1. Be3SiB2 [P4_2/nmc], (203) slab: r²SCAN surface energy 1.6 J m-2
2. ZrTi2Fe2Rh3Sn3 [P3m1]: r²SCAN maximum magnetic moment on an individual atom 2.43 μB, energy of the lowest non-ferromagnetic order relative to the ferromagnetic state -121 meV per magnetic atom
3. LaYRhAl4Si2 [I4mm]: derived from the RPA on formation and cohesion (on r²SCAN's orbitals) gravimetric heat of formation (RPA, exothermic positive) 1.303 kJ/g
4. Mo3Fe [Pm-3n], (111) surface: GGA-PBEsol surface energy 3.2 J m-2
5. SrFeAsO [I-4m2]: r²SCAN crystal density 5.42 g/cc, energy above the lowest-energy combination of other phases 115 meV per atom, cohesion energy 4.48 eV per atom, electronic DOS g(EF) 0.26 per eV per atom
6. Cr3CAs [Cmcm]: GGA-PBEsol bulk modulus 228 GPa
7. MnBe3AlB [R3m]: r²SCAN bulk modulus 156 GPa
8. BaY2TiO6 [P4_2/n]: r²SCAN E_form -3.5 eV per atom
9. Rb2Bi3Sc2TiOs3O18 [P3]: HSE E_form -1.7 eV per atom
10. TaRu [P2/m]: revTPSS crystal density 15.06 g/cc, electronic DOS g(EF) 0.34 per eV per atom; vs experimental value: TaRu (L1_0, P4/mmm): density 14.83 g/cm³
11. CaGa2P2 [P63/mmc]: r²SCAN modulus of elasticity in shear 54 GPa, Young's modulus (Y) 129 GPa
12. YOsO4 [P2/c]: r²SCAN magnetization M 0.0 μB/atom